Simulation summary

| compound | symmetry | system | theory | remark | result |
|---|---|---|---|---|---|
| D022 vanadium trialuminide | - | (100) surface, film 7.5 angstroms in thickness | vdW-DF | - | vacuum work function 4.21 eV |
| Ta (tantalum metal) | Im-3m, #229 | (111) surface, film 6.6 angstroms in thickness | PBE | - | density of states within about 0.2 eV of the Fermi energy 1.149 states/eV per atom |
| Zr2AlN | P6_3/mmc, #194 | (10-10) surface, film 11.2 angstroms in thickness | AM05 | doubtful: it includes the strain energy of another functional's geometry | surface energy σ 2.48 J/m^2 |
| wurtzite magnesium telluride | - | (11-20) surface, film 16.0 angstroms in thickness | HSE06 | - | CBM depth below vacuum 3.02 eV |
| PdPtGe2 | Pmn2_1, #31 | - | PBE | doubtful: it includes the strain energy of another functional's geometry | enthalpy of formation -0.47 eV per atom |
| InGa5Se3Te2S | - | sheet | PET-OMat-S (machine-learned potential) | - | average in-plane Young's modulus of the sheet 57.42 N/m |
| GeSnO4 | P2_1/c, #14 | (001) surface, film 5.1 angstroms in thickness | HSE06@PBE | - | IP 8.77 eV |
| w-BN | P63mc | (10-10) surface, 8.8 Å film | r2SCAN | - | IP 6.54 eV |